Simulation summary

Compound; Space group; Case; Method; Remark; Result; measured
Tl2Ti2AsPSe10; Cm; sheet, 1 layer; rev-vdW-DF2; -; "mean distance to the nearest neighbour 2.439 Å; height between the outermost atoms 3.568 Å; lattice constant a 7.269 Å; lattice constant b 20.97 Å"; -
BiSb3Se2Te4; Cm, monoclinic; isolated sheet, 2 monolayers; hybrid DFT (HSE06); -; computed band gap 0.65 eV; -
BaPbSn2O6; Fm-3m; -; DFT (PBE); doubtful; hole mass (harmonic mean over directions) 1.188 m_e; -
WTiO4; P2_1/c, monoclinic; -; optB88-vdW; -; density of states within about 0.4 eV of the Fermi level 0.553 states/eV per atom; -
Si3Ge2Sn; Imm2; (100) surface, 6.1 Å film, hydrogen-capped; DFT (PBE); -; surface energy relative to the bulk and H2 molecules 0.223 J/m²; -
TaVO5; P2_1/m, monoclinic; (010) surface plane, 7.4-Å-thick slab; DFT (r2SCAN); -; electron affinity 4.99 eV; -
Nowotny–Juza LiCdP; -; -; PET-OMAD-S+D3(BJ) (machine-learned potential); -; volume 17.6 Å³ per atom; -
rock-salt titanium(III) nitride; Fm-3m, cubic; (001) surface plane, 6.3-Å-thick slab; WC; -; density of states within about 0.2 eV of the Fermi level 0.387 states/eV per atom; -
ordered Hg0.8Zn0.2S; R3m, rhombohedral; (11-20) surface plane, 8.3-Å-thick slab; MACE-MPA-0 (machine-learned potential); -; surface energy 0.15 J/m²; -
TlGaSe2; I4/mcm; -; DFT (LDA); -; "lattice constant a 7.840 Å; lattice constant c 6.318 Å; density 7.391 g/cm³; mean distance to the nearest neighbour 2.607 Å; shortest distance between two atoms 2.423 Å"; a = 8.053, c = 6.417 Å (TlSe type, high-pressure form II, X-ray diffraction), density = 6.72 g/cm³ (TlSe type, high-pressure form II, directly measured density)
FeCo2; P-3m1, trigonal; (0001) surface plane, 12.3-Å-thick slab; DFT (PBE); -; "mean distance to the nearest neighbour 2.499 Å; distance between the film's outermost nuclei 10.25 Å; shortest distance between two atoms 2.486 Å"; -
Ti3MoN2; Imm2, orthorhombic; (100) surface plane, 6.2-Å-thick slab; DFT (r2SCAN); -; density of states within about 0.2 eV of the Fermi level 0.712 states/eV per atom; -